crystal  space group  case  method  remark  valence band maximum below the vacuum level [eV]  observed
Rb2S  -  (111) slab, ≈9 Å thick, Rb → Cs substitution at the outermost Rb sites  PBE  -  2.5  -
monoclinic MoSSe  Pm, no. 6  two-dimensional structure, 1L nanosheet  PBE+D3(BJ)  doubtful  6.0  -
zinc blende Sn0.5Ge0.5(110) surface  -  d_slab = 8.8 Å, hydrogen termination  PBE  -  4.5  -
BiSb3Te6  Cm  sheet, 1 layer  PBE+D3(BJ)  -  5.0  -
WTe2  -  two-dimensional structure  PBEsol  -  4.8  -
SnSi3C4  P3m1  (11-20) surface, 6.4 Å film  PBEsol  -  5.3  -
Li3As  Pm-3m  (111) surface, 4.5 Å film  r2SCAN  -  4.2  -
monoclinic InGaO3  C2/m  (001) surface, 5.9 Å film  PBEsol  -  6.7  -
CdZn2S3  I-4m2  (100) surface, 7.9 Å film  PBE+rVV10L  -  6.0  -
rhombohedral GaAlO3(11-20) surface  R3c, no. 161  4.9 Å thick layer  HSE06@PBE  -  8.1  -
corundum-type In2O3(0001) surface  -  9.8 Å thick layer  PBE0@PBE  -  8.0  In2O3 (Ia-3): ionisation energy 8.15 eV
zinc-blende AlAs  F-43m  (110) surface, 6.1 Å film  rSCAN  -  5.6  AlAs (F-43m): ionisation energy 6 eV
zinc blende GaAs(110) surface  -  10.2 Å thick layer  r2SCAN  -  5.2  ionisation energy 5.49 eV ((110) face, photothreshold)
ordered Sn0.5Ge0.5C  -  two-dimensional structure  SCAN  -  4.8  -
trigonal TiAlN2(11-20) surface  P3m1, no. 156  6.3 Å thick layer  LDA  -  3.7  -
As2Se3  -  two-dimensional structure  SCAN  -  5.3  -